ωB97X-D3(BJ) predicts that the product complex of the gas-phase protolysis Rh(CH2CHCH2)3 + CH3OH → Rh(CH2CHCH2)2(CH3O) + CH3CHCH2 (singlet) has an entropy at 298 K and 1 bar relative to the separated reactants of -161.9 J/(mol K) and a total Hirshfeld charge on the first reactant's atoms of 0.32 e.

ωB97X-D3(BJ) gives the reactant adduct of the vapor-phase abstraction step AlH(CH3)2 + Cl → AlH(CH2)(CH3) + HCl (doublet spin state) an entropy at 298 K and 1 bar relative to the separated reactants of -99.9 J/(mol K), a Al-Cl distance (additional bond between the two reactants) of 2.12 Å, a Al-Cl Mayer bond order (additional bond between the two reactants) of 1.10, a total Hirshfeld charge on the first reactant's atoms of 0.26 e and a net spin population on the first reactant's atoms of 0.97.

ωB97X-D3(BJ) gives the product complex (PC) for the ligand exchange MoOCl4(g) + AlI3(g) → MoOCl3I(g) + AlClI2(g) (S = 0) an entropy at 298 K and 1 bar relative to the separated reactants of -172.7 J/(mol K), a Cl-Al distance (additional bond between the two reactants) of 2.26 Å, a Cl-Al Mayer bond order (additional bond between the two reactants) of 0.66 and a total Hirshfeld charge on the first reactant's atoms of 0.07 e.

ωB97X-D3(BJ) (ωB97X-V for some structures) gives the product complex (PC) for the ligand exchange WCl5(g) + AlH3(g) → WHCl4(g) + AlH2Cl(g) (doublet spin state) an entropy at 298 K and 1 bar relative to the separated reactants of -135.3 J/(mol K).